compound; symmetry; method; remark; result
MnIr5Al6; Cmmm; r2SCAN; -; E_form -0.90 eV atom⁻¹
LaPtGe; I41md; r2SCAN; -; "λ_dip (reflectance) 490 nm; reflectivity at the dip wavelength 35 %"
NaFeZr2F11; C2/m; r2SCAN+U; -; "electron effective mass along [001] 3.5 m₀; effective mass of electrons normal to the (100) plane 8.4 m₀"
AgGe5Te6; C2/m; r2SCAN+rVV10; -; "ε_1 at 633 nm -12; absorptive part ε_2 of the complex permittivity for 633 nm light 45"
SrPtAuIn2; P4/nmm; r2SCAN; -; "average Sr Bader charge 1.47 e; average Pt Bader charge -1.45 e; average Au Bader charge -0.94 e; average In Bader charge 0.46 e"
CsK2Fe3(P2O7)2Cl; P-1; r2SCAN+U; -; "energy above the convex hull 0.0 meV atom⁻¹; mass density 3.38 g/cm^3"
RbPbPS4; Pnma; r2SCAN+rVV10; -; "V_zz(P) 0.76 ×10²¹ V/m²; P-site field-gradient asymmetry parameter 0.52"
barium hexafluorostannate; Fm-3m; r2SCAN; -; average electron effective mass 0.75 m₀
NaBa2LaF8; I-4m2; r2SCAN; -; average electron effective mass 17.00 m₀
Sr3BiP; P21/c; r2SCAN+rVV10 shifted to the HSE06 gap; -; "n at 589 nm along the indicatrix axis 17° from the crystallographic c axis 3.26; RI at 589 nm (along b) 3.16; refractive index for 589 nm light polarised at an angle of 26° to the a-axis 3.72"
Cu2Pt(NH3)2(CN)6; P-3m1; r2SCAN+rVV10; -; splitting of the top two valence bands 0.00 eV
MgFe11O18; P1; r2SCAN+U; -; "electron effective mass along a direction 13° from [10−1] 3.1 m₀; electron effective mass along a direction 15° from [111] 8.0 m₀; electron effective mass along a direction 23° from [1−10] 21 m₀"
Ca2Pt2Cd; Immm; r2SCAN; -; "λ_dip (reflectance) 620 nm; reflectivity at the dip wavelength 42 %"
Ce2AgO2S2; P-3m1; r2SCAN; -; "V_zz(Ag) -20.1 ×10²¹ V/m²; Ag-site field-gradient asymmetry parameter 0.00; V_zz(O) -1.27 ×10²¹ V/m²; O-site field-gradient asymmetry parameter 0.00; O NQCC (absolute value) 0.787 MHz; highest-frequency O NQR line 0.236 MHz"
KCaMnBr6; P-31c; r2SCAN+U+rVV10; -; "plasma frequency ω_p 0.44 eV; v_F,rms 0.43 ×10⁵ m/s; resistivity–mean free path product (ρλ) 117 ×10⁻¹⁶ Ω m²; ω_p,min 0.28 eV; plasma frequency along the direction where it is highest 0.50 eV; ρλ product along the best axis 92.4 ×10⁻¹⁶ Ω m²"
TiTa5C6; C2/m; r2SCAN; -; average volume per atom 11.0 Å³ per atom
SrMg5Cu2; Immm; r2SCAN; -; "elastic shear modulus 20.9 GPa; Young's modulus (Y) 53.6 GPa; Poisson's ratio 0.28; mass density 3.08 g/cm^3; bulk modulus B 41.2 GPa; universal elastic anisotropy (A_U) 0.97"
Rb3ThBr7; Cm; r2SCAN+rVV10; -; "average Rb Bader charge 0.86 e; average Th Bader charge 2.48 e; average Br Bader charge -0.72 e"
Pd2Pt5Cu; I4/mmm; r2SCAN; metallic, and in good metals electrons carry most of the heat; "B/G 3.28; longitudinal speed of sound 4.34 km/s; transverse sound velocity 2.02 km/s; average elastic wave velocity v_m 2.27 km/s; Debye characteristic temperature 276 K; minimum lattice thermal conductivity κ_min 0.78 W/m·K"
Ba6SeS3Br2; C2/m; r2SCAN+rVV10; -; ρλ figure of merit along the worst transport axis 33.4 ×10⁻¹⁶ Ω m²
Ca4Au5Si3; Cm; r2SCAN; -; "elastic shear modulus 38.8 GPa; Young's modulus (Y) 100 GPa; Poisson's ratio 0.29; mass density 8.25 g/cm^3; bulk modulus B 80.0 GPa; universal elastic anisotropy (A_U) 0.23"
LaTh5N6; C2/m; r2SCAN; -; density of states at the Fermi level with spin-orbit coupling 0.42 per eV per atom
HgMnAl4Se8; P-4; HSE06; -; computed bandgap energy 2.66 eV
Cs2AuH; Cmcm; HSE06; -; "computed E_g (direct) 0.57 eV; bandgap calculated with spin–orbit coupling (SOC) 0.58 eV; computed SOC-corrected minimum direct gap 0.58 eV"
B20 RuGe; P213; r2SCAN; -; "Ge NQCC (absolute value) 41.4 MHz; highest-frequency Ge NQR line 6.90 MHz"
ZnGaAl2; P4/mmm; r2SCAN; -; "ε_1 at 633 nm -46; absorptive part ε_2 of the complex permittivity for 633 nm light 37"
SrNiIn2; Cmcm; r2SCAN; -; E_form -0.38 eV atom⁻¹
Rb2PtClF3; Amm2; r2SCAN + SOC; -; "valence-band spin-splitting energy 8 meV; spin-splitting coefficient α_VB 0.10 eV Å; CB spin splitting 0.00 meV"
Y2AlSb; Amm2; r2SCAN+rVV10; -; bandgap calculated with spin–orbit coupling (SOC) 0.00 eV
TlAg3Br2Cl6; C2/m; r2SCAN+rVV10; -; "band center ε_4p − E_F of occupied Br states -2.27 eV; number of 3p electrons per chlorine atom in filled states 5.4; band center ε_3p − E_F of occupied Cl states -2.64 eV"
LaRu2Sb2; P4/nmm; r2SCAN; -; "V_zz(La) 2.07 ×10²¹ V/m²; La-site field-gradient asymmetry parameter 0.00; La NQCC (absolute value) 10.3 MHz; highest-frequency La NQR line 2.21 MHz"
Fr2LiMoI6; Fm-3m; r2SCAN+U+rVV10; -; "nearest-neighbour Mo–I distance 2.84 angstrom; nearest-neighbour Li–I distance 2.98 angstrom; nearest-neighbour Fr–I distance 4.11 angstrom"